Computed values

| Compound | Space group | Method | Result |
|---|---|---|---|
| C11H10Br2O3 | P2_1, no. 4 | r²SCAN+rVV10 shifted to the HSE06 gap | refractive index at long wavelengths 1.79; electronic permittivity 3.21; refractive index at 589 nm 1.84; birefringence at long wavelengths 0.295; birefringence at 589 nm 0.353; Abbe number 21 |
| CaH2Br2 | P-1 | r²SCAN shifted to the HSE06 gap | refractive index at long wavelengths 1.73; electronic permittivity 3.01; refractive index at 589 nm 1.76; birefringence at long wavelengths 0.065; birefringence at 589 nm 0.069; Abbe number 36 |
| MoNa2S4 | P2_1/m, no. 11 | r²SCAN+rVV10 shifted to the HSE06 gap | refractive index at long wavelengths 2.50; electronic permittivity 6.26; refractive index at 589 nm 2.95; birefringence at long wavelengths 0.020; birefringence at 589 nm 0.091; onset of direct absorption at 1 per μm 2.27 eV |
| NaSrCrF6 | P21/c | r²SCAN+U shifted to the HSE06 gap | refractive index at long wavelengths 1.46; electronic permittivity 2.14; refractive index at 589 nm 1.47; birefringence at long wavelengths 0.012; birefringence at 589 nm 0.013; Abbe number 80 |
| CaNa6O4 | P6_3mc, no. 186 | r²SCAN shifted to the HSE06 gap | refractive index at long wavelengths 1.66; electronic permittivity 2.77; refractive index at 589 nm 1.71; birefringence at long wavelengths 0.016; birefringence at 589 nm 0.018; Abbe number 20 |
| Cd2Ba3Li2As4 | P-3m1, no. 164 | r²SCAN+rVV10 shifted to the HSE06 gap | refractive index at long wavelengths 3.05; electronic permittivity 9.28; refractive index at 589 nm 3.76; birefringence at long wavelengths 0.033; birefringence at 589 nm 0.088; onset of direct absorption at 1 per μm 1.36 eV |
| strontium plutonate | Imma, no. 74 | r²SCAN shifted to the HSE06 gap | refractive index at long wavelengths 2.02; electronic permittivity 4.08; refractive index at 589 nm 2.08; birefringence at long wavelengths 0.130; birefringence at 589 nm 0.181; Abbe number 22 |
| HgLi2P4O12 | P2_1/c, no. 14 | r²SCAN shifted to the HSE06 gap | refractive index at long wavelengths 1.64; electronic permittivity 2.69; refractive index at 589 nm 1.66; birefringence at long wavelengths 0.041; birefringence at 589 nm 0.043; Abbe number 63 |